First-principles data

- regular Si-Si bond with added H and F near the interface of Si4O5N2 on Si(001), 1.0 Å deep in Si, measured from interface 1: HSE06 (remark: one site in one model; not checked against measurements) binding energy (positive if bound) relative to a free H atom and a free F atom (charge +2 before and after) 8.37 eV, binding energy (positive if bound) relative to a free H atom and a free F atom (charge 0 before and after) 6.94 eV, binding energy (positive if bound) relative to a free H atom and a free F atom (Fermi level at the VBM of Si) 7.04 eV, binding energy (positive if bound) relative to a free H atom and a free F atom (Fermi level at mid-gap of Si) 6.94 eV, binding energy (positive if bound) relative to a free H atom and a free F atom (Fermi level at the CBM of Si) 6.94 eV